{"formula": "LaBi2O4Br", "sg": "P4/mmm", "case": "+0.8% uniaxial strain along [100]", "xc": "r2SCAN+D3(BJ)-ATM", "average volume per atom [A^3/atom]": 18.4}